formula, symmetry, system, functional, remark, "threshold defect concentration (10% decrease in lattice thermal conductivity κ_lat, 300 K) [cm⁻³]", "threshold defect concentration (50% decrease in lattice thermal conductivity κ_lat, 300 K) [cm⁻³]"
3C-SiC, F-43m, "Cr replacing C, Q = +2 e, N_unpaired = 2, Cr shifted off the lattice site (quasi-interstitial with adjacent vacancy), free-carrier scattering omitted", HSE06 (partly with r²SCAN force constants) + T-matrix and Boltzmann transport, "the same calculation in r2SCAN missed its lab check on dopants that give free carriers; the defect's scattering is probably a little low; leaves out scattering by the defect's spin or reorientation; may not be converged in the phonon mesh; from a small supercell, whose images affect the defect strongly; the force constants are rough", 1.7e+18, 2.6e+19